Calculated properties

Within PET-OMat-S (machine-learned potential), AuVO2 (space group R-3m, No. 166) (remark: without LO-TO splitting) is found to have a highest zone-center phonon of 606 cm⁻¹. ordered Hg0.5Zn0.5S0.5Se0.5 (space group P4/mmm, No. 123) was studied in PET-OMat-S (machine-learned potential) (remark: without LO-TO splitting), where its highest zone-center phonon equals 181 cm⁻¹. Within MACE-MPA-0 (machine-learned potential), YNdO3 (space group P3m1, No. 156) (remark: without LO-TO splitting) is found to have a highest zone-center phonon of 472 cm⁻¹. A 2D sheet of BiSbSTe2 was studied in MACE-MPA-0 (machine-learned potential) (remark: without LO-TO splitting), where its highest zone-center phonon equals 221 cm⁻¹. Within GGA-PBEsol, a 2D sheet of germanium selenide (constrained to the GeS lattice) (remark: without LO-TO splitting) is found to have a highest zone-center phonon of 222 cm⁻¹. Ga2TeSe (space group R3m) (-2.25% biaxial strain in the (0001) plane, other dimensions held) was studied in PBE+D3(BJ) (remark: without LO-TO splitting), where its highest zone-center phonon equals 299 cm⁻¹. Pb2RuZrO6 (space group I4/m, No. 87) was studied in SevenNet-0 (machine-learned potential) (remark: without LO-TO splitting), where its highest zone-center phonon equals 690 cm⁻¹. Within rigid-ion Morse (force field), ordered Sr0.5Ca0.5SnO3 (space group P4/mmm, No. 123) (remark: without LO-TO splitting) is found to have a highest zone-center phonon of 783 cm⁻¹.